Simulation summary

LiBiSe2 (space group R-3m)
functional: DFT (PBEsol)
elastic constant C13: 24.80 GPa
elastic constant C33: 60.75 GPa
elastic constant C44: 23.54 GPa
Poisson's ratio (Hill average): 0.252
longitudinal speed of sound in a polycrystal: 3.365 km/s
transverse speed of sound in a polycrystal: 1.938 km/s

C1 N1 Ta1 Zr1 (space group P4/mmm, no. 123)
functional: DFT (PBEsol)
elastic constant C13: 105.6 GPa
elastic constant C33: 745.7 GPa
elastic constant C44: 164.0 GPa
Drude plasma energy (mean over directions): 7.680 eV
Drude plasma energy (in the basal plane): 7.493 eV
Drude plasma energy (along c): 8.041 eV

Be1 S2 Zn1 (space group P3m1, no. 156)
functional: DFT (PBEsol)
elastic constant C13: 45.96 GPa
elastic constant C33: 192.4 GPa
elastic constant C44: 38.01 GPa
Poisson's ratio (Hill average): 0.279
longitudinal speed of sound in a polycrystal: 6.484 km/s
transverse speed of sound in a polycrystal: 3.591 km/s

N1 W1 Zr1 (space group P3m1, no. 156), same cell size and shape as ZrWC
functional: DFT (PBEsol)
elastic constant C13: 151.8 GPa
elastic constant C33: 354.1 GPa
elastic constant C44: 89.86 GPa
Drude plasma energy (mean over directions): 5.135 eV
Drude plasma energy (in the basal plane): 4.904 eV
Drude plasma energy (along c): 5.568 eV

Mo1 Nb1 V1 (space group I4mm, no. 107)
functional: DFT (PBEsol)
elastic constant C13: 150.3 GPa
elastic constant C33: 336.6 GPa
elastic constant C44: 26.72 GPa
Drude plasma energy (mean over directions): 6.712 eV
Drude plasma energy (in the basal plane): 7.096 eV
Drude plasma energy (along c): 5.869 eV

C1 Nb2 Si1 (space group P-6m2, no. 187)
functional: DFT (r2SCAN)
elastic constant C13: 116.3 GPa
elastic constant C33: 446.1 GPa
elastic constant C44: 131.6 GPa
Drude plasma energy (mean over directions): 3.061 eV
Drude plasma energy (in the basal plane): 3.402 eV
Drude plasma energy (along c): 2.227 eV

α-tantalum hemicarbide (space group P-3m1, no. 164)
functional: DFT (PBEsol)
elastic constant C13: 150.2 GPa
elastic constant C33: 524.0 GPa
elastic constant C44: 137.8 GPa
Poisson's ratio (Hill average): 0.268
longitudinal speed of sound in a polycrystal: 5.577 km/s
transverse speed of sound in a polycrystal: 3.140 km/s

Ag1 Cu1 Sn1 (space group R3m, no. 160)
functional: DFT (PBEsol)
elastic constant C13: 79.02 GPa
elastic constant C33: 145.9 GPa
elastic constant C44: 33.25 GPa
Poisson's ratio (Hill average): 0.389
longitudinal speed of sound in a polycrystal: 3.625 km/s
transverse speed of sound in a polycrystal: 1.543 km/s